Simulation summary

Crystal & Space group & System & Method & Remark & Result \\
\hline
As2Au2BaSr & #164 & superlattice, 1/1 stacking & AM05 & - & B0 60 GPa \\
Zn2In2As2SeS & Pm & 1 + 1 superlattice & evGW@r2SCAN & - & computed band gap 1.00 eV \\
half-Heusler PdSbTm & - & - & MACE-MPA-0 (machine-learned potential) & - & volume 23.3 Å^3/atom \\
Cd2Mg2S4SeTeZn2 & #8 & superlattice, 1/1 stacking & LAK & doubtful: it includes the strain energy of another functional's geometry & ΔEf -1.09 eV/atom \\
SeSnTe & #156 & superlattice, 3/3 stacking & rev-vdW-DF2 & - & volume 28.4 Å^3/atom \\
CoMoRhTa & #47 & - & r2SCAN+rVV10 & - & volume 14.1 Å^3/atom \\
AlRe4W & #216 & - & DFT (r2SCAN) & - & electronic DOS in a window of about ±0.4 eV centered on the Fermi energy 0.775 states/eV per atom \\
MoPt & Pmma & - & SevenNet-0 (machine-learned potential) & - & volume 15.5 Å^3/atom \\